First-principles data

intermetallic KPd₂Cd₂ in I4/mmm; r²SCAN; net moment: 0.00 μB per atom
Ca₆BiAsN₂ in P4/mmm; r2SCAN+rVV10; energy above competing phases: 6 meV/atom
lithium barium copper arsenide (Li₂Ba₃CuAs₃) in P3m1; r²SCAN; hole mass in the heaviest direction: 2.61 mₑ; density-of-states mass of the holes: 0.80 mₑ; holes' distance to the next band at their edge: 0.00 eV; holes' least distance to the next band, among the states near their edge: 0.00 eV; contrast between the electrons' and the holes' directions: 6.2; mean mass of the heavier carrier: 0.41 mₑ
sodium titanium sulfide (Na₄TiS₄) in I-42m; HSE; computed band gap: 3.57 eV
Cs2PdBr4 in P4/mmm; r2SCAN+rVV10; volume: 40.7 Å³ per atom
TaO(PO₄) in Pnma; r2SCAN with independent particles and HSE06's gap, at 589 nm; birefringence at 589 nm, if that lies below the direct gap: 0.059; refractive index at 589 nm, if that lies below the direct gap: 1.83
intermetallic CaIn₆Sn in Fm-3m; r²SCAN; density: 6.66 g/cm³; cohesive energy: 2.63 eV/atom; states at Fermi level: 0.40 per eV per atom
FePS in P21/c; HSE; computed band gap: 0.99 eV [expt.: band gap = 0.25 eV (arsenopyrite type, ceramic, thermal gap, from resistivity above 500 K, resistivity vs temperature)]
TbMgNiH4 in P213, element: Ni; r²SCAN; mean screening shift of Ni 2p3/2: 0.04 eV
NaCd₂SbTe in P3m1; r²SCAN; net moment: 0.00 μB per atom
Mg₄NF₅ in Cmmm; HSE; computed band gap: 5.53 eV
chalcopyrite-type ZnSiP₂; r²SCAN; mean mass of the heavier carrier: 0.46 mₑ
thallium indium sulfide (TlIn₅S₆) in P2₁/m; r2SCAN+rVV10; static permittivity: 20.3
monoclinic ZrO₂; r2SCAN, of the electrons alone, at long wavelengths; birefringence: 0.104; refractive index: 2.209 [expt.: size of the birefringence = 0.07 (baddeleyite, single crystal, at 589 nm), refractive index = 2.2 (baddeleyite, at 589 nm)]
intermetallic Na₂Tl in P-3m1; r²SCAN; energy of formation: -0.05 eV per atom
SiO(SO₄) in C2/c; r2SCAN+rVV10; lowest optical vibration: 67 cm⁻¹; highest vibration at Γ, with the longitudinal shift: 1291 cm⁻¹; total width of the hyperbolic ranges: 468 cm⁻¹; lowest polar vibration: 180 cm⁻¹
anti-Ruddlesden-Popper Sr₄Sb₂O; r2SCAN+rVV10; density: 4.79 g/cm³; energy above competing phases: -78 meV/atom; cohesive energy: 4.16 eV/atom
filled skutterudite LaRu₄Sb₁₂; r²SCAN; energy of formation: -0.41 eV per atom
Al₄CO₄ in Cm; r²SCAN; net moment: 0.00 μB per atom
B₄As₂Cl₄ in Fdd2; r2SCAN+rVV10; density: 2.46 g/cm³; energy above competing phases: 174 meV/atom; cohesive energy: 4.17 eV/atom
intermetallic CaCdIn₆ in Fm-3m, wavelength: 633, thickness: 10; GGA-PBEsol; mean absorption of a small sphere in water from 700 to 1350 nm: 1.1 μm² per μm³; mean ε2 of the transitions between bands from 800 to 2500 nm: 75.1
sodium gold selenide (Na₃AuSe₂) in R-3c; r2SCAN+rVV10; energy of formation: -1.00 eV per atom
intermetallic PdAgAl₄ in P4/mmm; r²SCAN; width of the clear window above the lowest plasmon: 0.00 eV; width of the hyperbolic range of photon energy: 0.00 eV; chroma C*: 33; lightness L*: 77; redness a*: 30; yellowness b*: 14
intermetallic PtGaAl in P4₂/mmc; r²SCAN; energy of formation: -0.80 eV per atom
CaZnGeO₄ in I-4; r²SCAN; static permittivity: 12.0
titanium tungsten nickel silicide (Ti₃W₂NiSi₃) in Amm2; r²SCAN; net moment: 0.00 μB per atom
indium nitride (In₇N) in P-4m2; r2SCAN+rVV10; volume: 23.2 Å³ per atom
K₂Mn₂SbP in P4mm; r²SCAN; net moment: 0.00 μB per atom
ScZr2C3 in P-3m1; r²SCAN; volume: 13.0 Å³ per atom
Bi₂BrF₇ in Cm; r2SCAN+rVV10; net moment: 0.00 μB per atom
zinc tin sulfide (ZnSnS₃) in R3m; r2SCAN+rVV10; volume: 21.6 Å³ per atom
3R beta-CuSCN in R3m; r²SCAN; electronic permittivity by r2SCAN: 4.60